hexagonal NaAgSc2O4 in P63/mmc / r2SCAN+rVV10, without spin-orbit coupling, averaged at 300 K, over all directions / mean hole mass 2.82 mₑ
monoclinic LiZn2AlS4 in Pc / r2SCAN, averaged at 300 K, over all directions / mean hole mass 1.27 mₑ